Simulation summary

Within rev-vdW-DF2, the reaction TaCl2* → TaCl* + Cl* on N-terminated ε-TaN(10-11) is found to have a r(Ta···Cl) of the scissile bond in the transition structure of 3.07 Å, a rigid-slab imaginary frequency at the first-order saddle point, given as a positive number of 64 cm^-1, a net Bader charge on the adsorbate in the activated complex of 0.13 e and a ZPE correction to the forward barrier of -0.01 eV.
the reaction TaCl5* + AlCl3* → AlCl4* + TaCl4* on Al-terminated Al3Ta(110) was studied in rev-vdW-DF2 (remark: close to its periodic image, so may depend on the cell's size; the barrier may be too low, as DFT didn't follow the whole path), where its r(Ta···Cl) of the scissile bond in the transition structure equals 3.30 Å, its TS Cl···Al distance (bond formation) equals 2.89 Å, its rigid-slab imaginary frequency at the first-order saddle point, given as a positive number equals 78 cm^-1, its net Bader charge on the adsorbate in the activated complex equals -3.70 e and its ZPE correction to the forward barrier equals -0.01 eV.
Within rev-vdW-DF2, the elementary step TaCl* + H* → Ta* + HCl* on TaSi2(10-12) with Si termination is found to have a r(Ta···Cl) of the scissile bond in the transition structure of 4.30 Å, a TS Cl···H distance (bond formation) of 1.51 Å, a rigid-slab imaginary frequency at the first-order saddle point, given as a positive number of 582 cm^-1, a net Bader charge on the adsorbate in the activated complex of 0.32 e and a ZPE correction to the forward barrier of -0.10 eV.